| Compound | System | Theory | Remark | SAM thickness (uncoated surface's top atom to molecules' top atom, H atoms excluded) [angstrom] |
|---|---|---|---|---|
| unmodified Cu₂O (111) surface | ordered monolayer of the alcohol C10H5F17O (R-OH → RO* + H*, R = 1H,1H,2H,2H-perfluorodecyl, H* on a surface anion), 3.23 molecules per nm², 1 per cell | rev-vdW-DF2 | this kind of calculation missed its lab check; a non-stoichiometric surface may be more stable; protons moved, so the layer isn't quite the equation's product; includes a rearrangement of the surface | 11.9 |